First-principles data

CoNiTi2O6 [R3] by DFT-PBEsol (remark: not the ground state) => a-axis lattice constant 5.008 angstrom, c lattice constant 13.64 angstrom
GeSi3 [#160], biaxial ε∥ = +1.5% in (0001) ∥ {111}_cubic by DFT (r2SCAN) => calculated largest spacing between adjacent energy levels near the Fermi level 0.759 eV, calculated energy gap between occupied and unoccupied states 0.759 eV
Al2AsSb [#8] by SevenNet-l3i5 (machine-learned potential) => G_Hill 22.86 GPa, E_Hill 60.40 GPa, second-order elastic constant C11 86.12 GPa, second-order elastic constant C12 37.99 GPa, second-order elastic constant C13 40.00 GPa, second-order elastic constant C33 100.7 GPa
Cd3ZnTe4 [Cm], (010) surface, 11.3 Å film by DFT (r2SCAN) => calculated electronic band gap 2.10 eV
SSb4Se2Te3, neutral tellurium-on-selenium antisite (TeSe) (6-fold site) in a sheet, 20-atom simulation cell by PBE+D3(BJ) (remark: doubtful) => CBM depth below vacuum 4.06 eV
BeS2Sn [#8], freestanding sheet, 2 ML by PBE+D3(BJ) (remark: doubtful) => CBM depth below vacuum 4.41 eV
(1 1 1) Cl6Cs2Te surface [#225], t_film = 5.8 Å by HSE06@PBE => calculated minimum vertical band gap 3.692 eV
CdO4Zn3 [#215] by WC => electron effective mass 0.08 m_0
Sc2O3 [R-3c], (0001) surface, 7.1 Å film by DFT-PBE => ionization energy 8.48 eV
Al3As4In [#139] by MACE-MPA-0 (machine-learned potential) => heat of formation -0.13 eV/atom
F3H6LaY2 [#166] by SevenNet-l3i5 (machine-learned potential) => incompressibility 96 GPa
RuP, (100) film, about 8 Å thick, with As for the outermost P by DFT (r2SCAN) => electron work function 4.67 eV